Simulation summary

We ran PBEsol on Cl diffusion along the Σ11 (113)[1-10] symmetric tilt grain boundary in fcc Rh (remark: the same calculation in r2SCAN missed its lab check) and found that its relative energy of substitutional Cl, referenced to the most stable Cl state there is 0.00 eV, its energy of substitutional Cl paired with an Rh-site vacancy, relative to the lowest-energy Cl state there is 0.76 eV and its energy difference between the Cl interstitial or interstitialcy and the most stable state of Cl there is 1.59 eV.